V4Co4SiGe3 (P-43m, #215), under 8 GPa pressure by PBEsol (remark: without LO-TO splitting) → ω_max(Γ) 409 1/cm
Cu3AsSe4 (I-42m, #121), -0.8% uniaxial strain parallel to [001] by PET-OMAD-S (machine-learned potential) (remark: without LO-TO splitting) → ω_max(Γ) 225 1/cm
MoAs (molybdenum arsenide) (P6_3/mmc, #194) by r2SCAN (remark: without LO-TO splitting) → ω_max(Γ) 309 1/cm
ScAuAg intermetallic (I4mm, #107) by HSE06 (remark: without LO-TO splitting) → ω_max(Γ) 219 1/cm
MoCuAl2 intermetallic (P4/mmm, #123) by PET-OMat-S (machine-learned potential) (remark: without LO-TO splitting) → ω_max(Γ) 359 1/cm
La3YSb4 (lanthanum yttrium antimonide) (Cmmm, #65) by MACE-MPA-0 (machine-learned potential) (remark: without LO-TO splitting) → ω_max(Γ) 151 1/cm
K3CuO2 (potassium copper oxide) (Ibam, #72) by SevenNet-l3i5 (machine-learned potential) (remark: without LO-TO splitting) → ω_max(Γ) 504 1/cm
LiLa2AuO2Te2 (P-4m2, #115), under biaxial strain of +1.5% in the (001) plane, other dimensions fixed by r2SCAN (remark: without LO-TO splitting) → ω_max(Γ) 396 1/cm